Simulation summary

Calculations on orthorhombic Ba₄Pd₃Cu intermetallic (No. 25) with r²SCAN+rVV10 yield a net magnetic moment of 0.00 μB/atom.
With r²SCAN+rVV10, we obtain for tetragonal ordered Mg₀.₂₅Hg₀.₂₅Zn₀.₅S (No. 121) a net magnetic moment of 0.00 μB/atom.
With r²SCAN, we obtain for orthorhombic ScAl₂B₆ (scandium aluminum boride) (No. 55) a net magnetic moment of 0.00 μB/atom.
Calculations on triclinic MgTaO₄ (magnesium tantalum oxide) (No. 2) with r²SCAN+rVV10 yield a net magnetic moment of 0.00 μB/atom.
With r²SCAN+D4, we obtain for rhombohedral GeSb₂Te₄ (No. 160) a net magnetic moment of 0.00 μB/atom.
With r²SCAN, we obtain for orthorhombic TaCoSi (tantalum cobalt silicide) (No. 62) a net magnetic moment of 0.00 μB/atom.
With r²SCAN+rVV10, we obtain for monoclinic KCr₃S₅ (potassium chromium sulfide) (No. 12) a net magnetic moment of 0.00 μB/atom.
With r²SCAN, we obtain for triclinic Bi₃MnNb₁₂O₃₆ (bismuth manganese niobium oxide) (No. 1) (remark: the magnetic order is undecided) a net magnetic moment of 0.08 μB/atom.
With r²SCAN, we obtain for cubic Gd₃ZnO (gadolinium zinc oxide) (No. 221) a net magnetic moment of 0.00 μB/atom.
With r²SCAN+rVV10, we obtain for monoclinic YInTe₃ (yttrium indium telluride) (No. 12) a net magnetic moment of 0.00 μB/atom.
Calculations on LiNb3Cl8 (Cmce) with r²SCAN yield a net magnetic moment of 0.00 μB/atom.
Calculations on InSbSe (P-3m1) with r²SCAN+rVV10 yield a net magnetic moment of 0.00 μB/atom.
With r²SCAN+rVV10, we obtain for RbAg2SbS4 (P3221) a net magnetic moment of 0.00 μB/atom.
With r²SCAN, we obtain for Co6AlGe (P4/mmm) a net magnetic moment of 1.15 μB/atom.
With r²SCANh, we obtain for Ca3SnTe4 (P4/mmm) a net magnetic moment of 0.00 μB/atom.
Calculations on monoclinic Ca₈NbMo₁₅O₃₂ (calcium niobium molybdenum oxide) (No. 12) with r²SCAN+U yield a net magnetic moment of 0.12 μB/atom.